Computed values

Within EAM (force field), PtNi7 [P-6m2] is found to have a lowest zone-center optical phonon frequency (negative if imaginary) of 106.5 cm-1.

Cs4RuO4 [C2/m] was studied in rMS-RPBEl, where its largest local magnetic moment (spin contribution) equals 1.303 μB.

Within PBEsol+SOC, MoSi2 [P4/mmm] is found to have a near-Fermi-level density of states (DOS, window half-width ≈ 0.2 eV) of 0.636 states/eV per atom.

CsGeO6Cl [P312] (+1.6% uniaxial strain along [11-20], other dimensions held) was studied in mBEEF, where its electron band mass equals 0.73 m₀.

In2Sb2S3Te3 [P2/m] (+1.2% [100]/[010] shear strain) was studied in HSE06+D3(BJ), where its calculated band gap equals 0.0 eV.

Within AM05, Na2SeO4 [Cmcm] is found to have a calculated minimum direct band gap of 3.058 eV.

Ca2PdIrIn [Pnma] was studied in BEEF-vdW (remark: doubtful: it includes the strain energy of another functional's geometry), where its total energy minus that of the Pmmn configuration in which 0% of pairs are unlike equals 15.16 meV per atom.

Al4NP2As [Pm] (using the Ga4NP2As cell parameters) was studied in r2SCANh, where its calculated band gap equals 0.6 eV.

Within RS-DDH, LaYO3 [P-6m2] (biaxial ε∥ = -0.8%, (0001) plane) is found to have a calculated minimum direct band gap of 4.428 eV.

Pt2Ni3In4 [P3m1] was studied in PBEsol, where its formation energy per atom equals -0.2 eV/atom.

CS2 [Pa-3] (at 2 GPa) was studied in LDA, where its H − H(P42/mnm) equals -10.90 meV per atom.

eta-AuSn4 [Ccce] was studied in HSE03 (remark: doubtful: the k-mesh, or the interpolation on it, may be too coarse), where its near-Fermi-level density of states (DOS, window half-width ≈ 0.2 eV) equals 0.379 states/eV per atom.

Sr3Ga3Ge2TaO14 [P321] was studied in TM, where its electron band mass equals 0.41 m₀.

Na2HgSiSe3Te [Cm] was studied in HSE06, where its calculated band gap equals 1.4 eV.

Mg3Cd2HgTe6 [Cm] (uniaxial strain ∥ [100]: -1.5%) was studied in PBEsol, where its calculated band gap equals 1.0 eV.

Within r2SCAN, Au2CuAgIn4Te8 [Amm2] is found to have a volume of 33 Å³ per atom.

Co2Pt2Ni3Al7 [P4/mmm] (using the Ir2Pt2Ni3Al7 cell parameters) was studied in PBEsol, where its near-Fermi-level density of states (DOS, window half-width ≈ 0.4 eV) equals 0.479 states/eV per atom.

Within EAM (force field), Fe2NiPt [P4/mmm] (remark: without LO-TO splitting) is found to have a highest-frequency Γ mode without LO–TO splitting of 275 cm-1.

Within LDA, Ta2SnSe4 [Imm2] (biaxial ε∥ = +3.6%, (100) plane) is found to have a near-Fermi-level density of states (DOS, window half-width ≈ 0.2 eV) of 0.397 states/eV per atom.

Within MS-PBEl, Cs2ScI5 [P4/mmm] (uniaxial strain ∥ [001]: -1.5%) (remark: doubtful) is found to have a mh* (harmonic average over directions) of 1.250 m₀.

Within rVV10, Kr [Fm-3m] is found to have a volume of 42 Å³ per atom.

Within r2SCAN, ordered Ta1.5Nb1.5In [I4mm] is found to have a formation energy per atom of -0.1 eV/atom.

Li2BaSnO4 [I-42m] was studied in PBEsol, where its Hill-averaged shear modulus GH equals 31.54 GPa, its modulus of elasticity (Hill average) equals 82.96 GPa, its elastic stiffness coefficient c11 equals 139.7 GPa, its elastic stiffness coefficient c12 equals 54.52 GPa and its elastic stiffness coefficient c13 equals 48.83 GPa.

ordered Mg0.5Cd0.5Te [P-4m2] was studied in MACE-MPA-0 (machine-learned potential), where its Hill-averaged shear modulus GH equals 11.96 GPa, its modulus of elasticity (Hill average) equals 32.01 GPa, its elastic stiffness coefficient c11 equals 52.69 GPa, its elastic stiffness coefficient c12 equals 17.87 GPa, its elastic stiffness coefficient c13 equals 28.28 GPa and its elastic stiffness coefficient c33 equals 42.84 GPa.